Computed values

* YHf2Ru3 (P4/mmm): r2SCAN reflectance (450 nm) 42 %, reflectance (550 nm) 48 %, reflectance (633 nm) 53 %, reflectance (650 nm) 54 %
* ScIrGaAl4 (P4/mmm): r2SCAN reflectance (450 nm) 51 %, reflectance (550 nm) 50 %, reflectance (633 nm) 50 %, reflectance (650 nm) 49 %
* Ce6Mg23Si (Fm-3m, cubic): r2SCAN reflectance (450 nm) 63 %, reflectance (550 nm) 58 %, reflectance (633 nm) 60 %, reflectance (650 nm) 61 %
* LaYCuSi3 (Fmmm, orthorhombic): r2SCAN reflectance (450 nm) 44 %, reflectance (550 nm) 48 %, reflectance (633 nm) 51 %, reflectance (650 nm) 51 %
* K6PtAs2 (R-3m, rhombohedral): r2SCAN+rVV10 reflectance (450 nm) 35 %, reflectance (550 nm) 32 %, reflectance (633 nm) 24 %, reflectance (650 nm) 23 %
* Sc3Mg3PdAu2 (P-62m, hexagonal): r2SCAN reflectance (450 nm) 51 %, reflectance (550 nm) 59 %, reflectance (633 nm) 63 %, reflectance (650 nm) 64 %
* Ti2Pd6Pt (C2/m): r2SCAN reflectance (450 nm) 68 %, reflectance (550 nm) 66 %, reflectance (633 nm) 60 %, reflectance (650 nm) 60 %
* Fe5Pd (Cmmm, orthorhombic): r2SCAN reflectance (450 nm) 51 %, reflectance (550 nm) 54 %, reflectance (633 nm) 57 %, reflectance (650 nm) 59 %
* Y2Cu3Zn4 (Fmmm): r2SCAN reflectance (450 nm) 69 %, reflectance (550 nm) 68 %, reflectance (633 nm) 70 %, reflectance (650 nm) 70 %
* NbV2Ir3 (P4/mmm, tetragonal): r2SCAN reflectance (450 nm) 61 %, reflectance (550 nm) 60 %, reflectance (633 nm) 59 %, reflectance (650 nm) 58 %
* Ag5In2 (Cccm, orthorhombic): r2SCAN reflectance (450 nm) 77 %, reflectance (550 nm) 74 %, reflectance (633 nm) 78 %, reflectance (650 nm) 79 %
* Zr2IrPt5 (Pbam, orthorhombic): r2SCAN reflectance (450 nm) 58 %, reflectance (550 nm) 53 %, reflectance (633 nm) 53 %, reflectance (650 nm) 54 %
* YZrRu2 (Fm-3m, cubic): r2SCAN reflectance (450 nm) 41 %, reflectance (550 nm) 46 %, reflectance (633 nm) 50 %, reflectance (650 nm) 51 %
* Nb6RuIr (Pm-3, cubic): r2SCAN reflectance (450 nm) 63 %, reflectance (550 nm) 68 %, reflectance (633 nm) 65 %, reflectance (650 nm) 66 %
* La2CoAgN (P4/mmm): r2SCAN reflectance (450 nm) 46 %, reflectance (550 nm) 52 %, reflectance (633 nm) 49 %, reflectance (650 nm) 49 %
* La2MgRh3Ga4 (P-4m2, tetragonal): r2SCAN reflectance (450 nm) 55 %, reflectance (550 nm) 57 %, reflectance (633 nm) 55 %, reflectance (650 nm) 57 %
* Ag2SnSbSe4 (I4/mmm): r2SCAN+rVV10 reflectance (450 nm) 53 %, reflectance (550 nm) 56 %, reflectance (633 nm) 58 %, reflectance (650 nm) 59 %
* Mg12RhZn6 (R-3, rhombohedral): r2SCAN reflectance (450 nm) 78 %, reflectance (550 nm) 78 %, reflectance (633 nm) 78 %, reflectance (650 nm) 78 %
* CuHfSnS3 (Pmma): r2SCAN+rVV10 reflectance (450 nm) 38 %, reflectance (550 nm) 31 %, reflectance (633 nm) 30 %, reflectance (650 nm) 31 %
* Y6C2AsSe3 (C2/m, monoclinic): r2SCAN reflectance (450 nm) 29 %, reflectance (550 nm) 31 %, reflectance (633 nm) 31 %, reflectance (650 nm) 31 %
* Sr2Zn4SnGe3 (P-4m2, tetragonal): r2SCAN reflectance (450 nm) 55 %, reflectance (550 nm) 50 %, reflectance (633 nm) 48 %, reflectance (650 nm) 48 %
* Ca2Ni2GaC (Immm, orthorhombic): r2SCAN reflectance (450 nm) 42 %, reflectance (550 nm) 48 %, reflectance (633 nm) 48 %, reflectance (650 nm) 47 %
* CuAgSn (Immm, orthorhombic): r2SCAN reflectance (450 nm) 60 %, reflectance (550 nm) 75 %, reflectance (633 nm) 83 %, reflectance (650 nm) 84 %
* Sc4O3N (Pm-3m, cubic): r2SCAN reflectance (450 nm) 73 %, reflectance (550 nm) 88 %, reflectance (633 nm) 91 %, reflectance (650 nm) 92 %